DFT results

We ran r²SCAN+rVV10 on a C atom (bonded to 3 H and N; one of 8 alike) of intact adsorbed Hf(NMe2)4 on hydroxylated monoclinic HfO$_{2}$(001) surface (7.6 bridging OH/nm²) (coverage = 0.95/nm2) (remark: at best metastable, as a reacted form is lower) and found that its min. C-H bond distance is 1.09 angstrom, its maximum C–H bond length is 1.10 angstrom, its bond distance R(C–N) is 1.45 angstrom and its height along the surface normal, measured from the adsorbate-free slab's topmost heavy atom is 3.1 angstrom.
We ran DFT-HSE06 on a germanium substitutional on zirconium paired with a tantalum substitutional on zirconium (Ge$_\text{Zr}$–Ta$_\text{Zr}$) in monoclinic ZrO$_{2}$ (P2$_{1}$/c, monoclinic) (charge 0, spin 1/2, about C1 symmetry, nucleus: O with 1 Ta at 2.07 Å and 2 Zr at 2.12 to 2.20 Å, 2.61 Å from the atom with the most spin) (remark: this charge is never the stable one) and found that its principal component of A(¹⁷O) with the smallest absolute value is -42.3 MHz, its ¹⁷O A-tensor eigenvalue of intermediate magnitude is -42.4 MHz, its largest-magnitude principal value of the ¹⁷O hyperfine tensor is -64.4 MHz and its core-polarisation term of the isotropic ¹⁷O HFCC is 5.37 MHz.